{"compound": "amorphous HfO2 with 6.7 OH groups/nm²", "system": "O atom (in Cl2HHfO; bonded to H and Hf, and to Hf of the surface; accepting an H bond from O) of the adsorbed product of the step O-HfCl3* + H2O → O-HfCl2(OH)* + HCl (earlier: HfCl4 binds at O-H and loses Cl as HCl), coverage 0.84 per nm²", "method": "PBEsol ΔSCF on r²SCAN+rVV10 geometries", "remark": "its lab check passed, but had no case like this; one small patch, and a learned potential made the glass; the product may have lower forms", "BE(O 1s) relative to E_vac of the surface prior to adsorption (single-line experimental calibration) [eV]": 536.46, "ΔEB(O 1s) relative to the substrate line [eV]": 1.95}
{"compound": "amorphous SiO2 with 4.1 OH groups/nm²", "system": "O atom (in Cl2MoO; bonded to Mo) of the adsorbed product of the step O-H* + O-MoOCl3* → (O)2MoOCl2* + HCl (earlier: MoOCl4 binds at O-H and loses Cl as HCl), coverage 0.69 per nm²", "method": "r²SCAN ΔSCF on r²SCAN+rVV10 geometries", "remark": "its lab check passed, but had no case like this; one small patch, and a learned potential made the glass; the surface is metastable, as it has a lower form; the product may have lower forms", "BE(O 1s) relative to E_vac of the surface prior to adsorption (single-line experimental calibration) [eV]": 538.12, "ΔEB(O 1s) relative to the substrate line [eV]": -0.08, "initial-state term of ΔEB(O 1s) relative to the substrate line [eV]": 1.53, "final-state contribution to the O 1s core-level shift relative to the substrate peak [eV]": -1.61}
{"compound": "hydroxylated α-Al2O3(0001), with 15.3 bridging OH per nm²", "system": "surface O atom (bonded to 2 H and 2 Al; donating 3 H bonds to O; level with the adsorbate-free surface's top heavy atom) beside reacted hexafluoroacetylacetone (enol) (split into C5HF6O2 (with no bond to the surface) and H (on O)), coverage 0.73 per nm²", "method": "HSE06 ΔSCF on r²SCAN+rVV10 geometries", "remark": "its lab check passed, but had no case like this; other products may be lower", "BE(O 1s) relative to E_vac of the surface prior to adsorption (single-line experimental calibration) [eV]": 537.62, "ΔEB(O 1s) relative to the substrate line [eV]": 3.46}